| compound | symmetry | system | method | remark | minimum arsenic–boron separation r_min [angstrom] | radial force constant of the shortest As–B pair [eV/Å²] | interatomic distance r_As–B (2nd nearest B) [angstrom] | As–B stretching force constant for the 2nd nearest B atom [eV/Å²] | minimum arsenic–phosphorus separation r_min [angstrom] | radial force constant of the shortest As–P pair [eV/Å²] |
|---|---|---|---|---|---|---|---|---|---|---|
| zinc-blende boron phosphide | F-43m | As interstitial, charge -1 | HSE06 | from a small supercell, whose images affect the defect strongly | 1.94 | 15.8 | 1.98 | 13.0 | 2.07 | 23.4 |